Q: What does DD-r2SCAN give for substitutional Hg (Hg$_{Ge}$) in germanium (most stable configuration of each charge state)?
A: The one third of the trace of the isotropic elastic dipole tensor, Tr(P)/3, in the -2 charge state with the Fermi energy at the valence-band edge (positive if the defect expands the lattice) is 5.6 eV.

Q: What does DD-r2SCAN give for substitutional O (O$_{Si}$) in silicon (total magnetic moment 1 μB for q = +1 and 0 μB for q = 0) (remark: it has rearranged away from the named sites; a lower electronic state was found; from an extrapolated curve; such values missed their lab check)?
A: The E(q = +1, R$_{eq}$ of q = 0) − E(q = +1, R$_{eq}$ of q = +1) is 0.51 eV and the mean number of phonons emitted (Huang–Rhys factor) on relaxing in charge state +1 from the charge 0 geometry is 31.

Q: What does r²SCAN give for interstitial Sb in α-quartz GeO2 (P3121) (in the lowest form on its migration path) (remark: a rival form or path lies close; not checked against measurements)?
A: The relaxation volume for q = +3, E$_{F}$ at the VBM is 18.9 Å3 and the relaxation volume of the defect with charge +3, electron chemical potential at the CBM is 38.9 Å3.

Task: estimate the optB88-vdW//rev-vdW-DF2 result for the elementary step Al(N(CH$_{3}$)$_{2}$)2(Me-amd)* → Al(N(CH$_{3}$)$_{2}$)(Me-amd)* + N(CH$_{3}$)$_{2}$* over RuAl(110) with mixed Al/Ru termination (Me-amd: N,N'-dimethylacetamidinate) (remark: the same calculation in rev-vdW-DF2 missed its lab check).
Answer: intrinsic activation energy of the surface step, from the adsorbed reactant 0.58 eV and transition-state energy relative to the gas-phase reactant -2.06 eV